DFT results

According to HSE06, Ga on the Al site neighboring Zr on the Al site in corundum (alumina) (charge 0, spin 1/2, about C1 symmetry, nucleus: Zr with 6 O at 2.00 to 2.19 Å, part of the defect and with the most spin) (remark: hardly checked against measurements for such a metal; this charge is never the stable one; the orbital term is left out, and may be large; the isotropic part lacks core polarization) has a b(⁹¹Zr) (axial hf coupling, A∥ = a + 2b) of 27.6 MHz. At the r2SCAN on HSE06 geometries level, F on the O site neighboring F on the O site in monoclinic zirconia (charge +1, spin 1/2, on the O site with 3 Zr at a mean 2.09 Å and the O site with 3 Zr at a mean 2.09 Å, about C1 symmetry, nucleus: Zr with 7 O at 2.05 to 2.25 Å, 3.34 Å from the atom with the most spin) (remark: hardly checked against measurements for such a metal; the orbital term is left out, and may be large; the isotropic part lacks core polarization; in a test radical the isotropic part was over 25% off the all-electron value) shows a b(⁹¹Zr) (axial hf coupling, A∥ = a + 2b) of 1.05 MHz.